Calculations on BaAgInSn$_2$ intermetallic in Imm2, no. 44 with GGA-PBEsol yield a ΔE$_f$ of -0.47 eV/atom.